At the r2SCAN level, NiThC2 (Amm2, #38) shows a density of 9.75 g/cm³, an energy above competing phases of 27 meV/atom, a cohesive energy of 6.77 eV/atom and a states at Fermi level of 0.34 per eV per atom.

At the VASP (PBE+U) level, a film of Ga14In22N36 with calcium impurities (thickness = 700 nm, host doping = 2.5 × 10¹⁷/cm³) shows a level above the valence edge of 0.4379 eV, a log10 of the SRH lifetime of -9.17 s, an open-circuit voltage of 0.905 V, a solar efficiency of 6.29 % and a log10 of the dark current of -15.4 A/cm².

At the r2SCAN+D4 level, ThBi2O4Se (P4/mmm, #123) shows a net magnetic moment of 0.0 μB/atom.

At the HSE06 level, AgK2SbCl6 (P2_1/c, #14) shows a computed least direct gap of 3.37 eV.

At the r2SCAN level, AlBa2SbO6 (Fm-3m, #225) shows a density of 6.81 g/cm³, an energy above competing phases of 14 meV/atom and a cohesive energy of 5.43 eV/atom.

At the r2SCAN+rVV10 level, Mo2SeCl2 (Cmcm) shows a volume of 23 Å³/atom.

According to r2SCAN+rVV10, the (01-15) surface of TlSn2As2 (R-3m) has a work function of 4.5 eV.

According to HSE06, 2H-InCuO2 has a computed band gap of 1.7 eV.

According to r2SCAN+rVV10, against HSE06's band edges, a P-for-S substitution (P_S) in Y2S3 (Pnma, #62) has a defect's donor level, below the conduction-band bottom of 0.28 eV, a dopant's acceptor level above the valence-band top of 1.13 eV and a defect's deepest level, from the nearer band edge of 0.28 eV.

At the RPBE level, the (001) surface of ThMn2Ge2 (I4/mmm) shows an adsorption energy of C by RPBE of 2.39 eV.

At the r2SCAN level, Al4TbCa (F-43m, #216) (remark: 4f moments left out) shows a net magnetic moment of 0.0 μB/atom.

According to r2SCAN+U ΔSCF, Ba3Rb6P4S16 (P-42m, #111) (site: Ba1) has a Stokes shift of Eu²⁺ of 0.61 eV.